Simulation summary

We ran PBEsol on an Au-on-Pt substitution in Pt3NiSe8 (R-3m, rhombohedral) (site fraction 1/12) and found that its DOS near EF (about ±0.4 eV) is 0.320 states/eV per atom.
We ran LDA on a neutral In vacancy in La3InSn3 (P-1) (28-atom cell) and found that its DOS near EF (about ±0.4 eV) is 0.730 states/eV per atom.
When a neutral Ge-site vacancy (site 3 of 3) in Ge3Si6C (Imm2, orthorhombic) (supercell of 50 atoms) is calculated with r2SCAN (remark: doubtful: the average over energy may be far from the value at the Fermi level itself, and can even change the other way), the DOS near EF (about ±0.4 eV) is 0.048 states/eV per atom.
When a Bi-on-Sn substitution in SnTe3 (P4/mmm, tetragonal) (site fraction 1/8) is calculated with HSE06, the DOS near EF (about ±0.4 eV) is 0.393 states/eV per atom.